Simulation summary

According to DFT (LDA), Cu₂GeS₂Se₂Zn [Fmm2, no. 42] has an E_f of -0.47 eV atom⁻¹.
At the DFT (LDA) level, Al₂MnV [F-43m, no. 216] shows an E_f of -0.27 eV atom⁻¹.
According to DFT (r2SCAN), In2Al2As3Bi [Amm2] has an E_f of -0.34 eV atom⁻¹.
According to DFT-PBEsol, Mg3HgO4 [Imm2] has an E_f of -2.01 eV atom⁻¹.
According to DFT-PBEsol, W2MoSi6 [C222] has an E_f of -0.45 eV atom⁻¹.
According to GAM, NaRbSb₂Zn₂ [P-3m1, no. 164] has an E_f of -0.18 eV atom⁻¹.
According to DFT-PBEsol, K₂LiNaS₂ [C2, no. 5] has an E_f of -0.99 eV atom⁻¹.
According to LDA+SOC, As₂Ga₃InSb₂ [Pmm2, no. 25] has an E_f of -0.16 eV atom⁻¹.
At the DFT-PBEsol level, Zn8S5Te3 [P3m1] shows an E_f of -0.60 eV atom⁻¹.
At the DFT (r2SCAN) level, ScHf2Ir3 [P4/mmm] shows an E_f of -1.03 eV atom⁻¹.
At the BEEF-vdW level, Bi₂SnZn [I-42d, no. 122] (remark: doubtful: it includes the strain energy of another functional's geometry) shows an E_f of 0.08 eV atom⁻¹.
According to SevenNet-l3i5 (machine-learned potential), HfMgN₂ [R-3m, no. 166] has an E_f of -1.50 eV atom⁻¹.